Computed values

Task: estimate the r2SCAN+U result for trigonal Cr₃O₈ [P3̄, no. 147].
Answer: E_form -1.63 eV/atom

Q: What does DFT (r2SCAN) give for SrCu4O3 [P-1]?
A: The volumetric mass density is 5.85 g/cc, the formation energy ΔEcp relative to the most competing phases is 55 meV/atom and the atomization energy per atom is 4.35 eV/atom.

Q: What does DFT (r2SCAN) give for ReMn2GeC [Cmcm]?
A: The E_form is -0.01 eV/atom.

Task: estimate the r2SCAN+rVV10 result for Nb3InBi [P4mm].
Answer: V/N 21.2 Å³ per atom